Computed values

compound	space group	method	remark	highest optical phonon frequency at Γ [1/cm]
Al1 Na1 Si1	P4/nmm	vdW-DF-cx	without LO-TO splitting	398
Ba2Pd2Al	Fdd2	PET-OMat-S (machine-learned potential)	without LO-TO splitting	260
RbGeTe2	I4/mcm	PET-OMat-S (machine-learned potential)	without LO-TO splitting	190
Cd1 Mg1 Rh8 Si2 Zn4	I4/mmm	DFT (PBEsol)	without LO-TO splitting	326